Calculated properties

r2SCAN with half a core hole predicts that the mean spectrum of 8 random O atoms in InGaZnO₄ (amorphous) (quenched, defect-free, sample ID 2, 1 eV broadening applied, energy calibrant: measured ZnO peak) (remark: such values missed their lab check; a learned potential made the glass) has an oxygen K-edge photoabsorption onset (defined by σ reaching 0.25 Mb) of 531.71 eV, an O K-edge XAS centroid (528–548 eV) of 538.58 eV, a position of the 1st of 2 absorption peaks at the O K edge of 533.6 eV and an energy of the 2nd of 2 peaks in the O K-edge XANES of 537.4 eV.
transition-state theory on HSE06-D3(BJ)//r2SCAN+rVV10 predicts that the reaction Si-H* + HfCp(OMe)3 → Si-Hf(C5H5)(OMe)2* + MeOH (HfCp(OMe)3 = (cyclopentadienyl)trimethoxohafnium) on Si(100)-(2×1), with one H on each dimer atom (1.18 nm² cell, gas at 10 Pa) (remark: r2SCAN+rVV10 missed its lab check on sticking probabilities; with estimated vibrations) has a log10 of the net rate per site in s⁻¹ at 150 °C, for this reaction in the absence of competing ones of -9.4, a log10 of the net rate per site in s⁻¹ at 250 °C, for this reaction in the absence of competing ones of -8.4, a log10 of the net rate per site in s⁻¹ at 350 °C, for this reaction in the absence of competing ones of -7.7 and a log10 of the net rate per site in s⁻¹ at 450 °C, for this reaction in the absence of competing ones of -7.2.
ωB97M-V/SMD//B3LYP-D4 predicts that the first transition state in the aqueous cleavage of the In-O bond of In(OH)2(H2O)-OSn(OH)3 (a cluster model of an oxide of In, Ga, Zn or Sn, such as IGZO or ITO) by oxalic acid (3 further explicit waters, etchant at 1 mol/L, a path on which the metal first binds the new group; at this point: In-O forms) has a bond order (Wiberg) of the In–O linkage to the departing fragment of 0.35, an intrinsic atomic orbital partial charge on the central indium atom of 1.64 e, an IAO atomic charge on the departing O atom of -0.88 e and a WBI(In–O, forming) of 0.12.
HSE06 ΔSCF on r2SCAN+rVV10 geometries predicts that a surface Hf atom (bonded to 6 O, and to O of the adsorbate; 1.5 Å below the adsorbate-free surface's top heavy atom) beside intact adsorbed AlMe2(OiPr) on hydroxylated (1̄11) face of monoclinic-phase HfO₂ bearing 2.3 terminal and 2.3 bridging OH groups per square nanometer (0.76 nm⁻² coverage) (remark: its lab check passed, but had no case like this; its calibration, in a metal, may not carry over; less sure for a transition metal in a compound) has a Hf 4f7/2 binding energy (referenced to the vacuum level of the adsorbate-free surface, calibrated to one measured line) of 21.46 eV.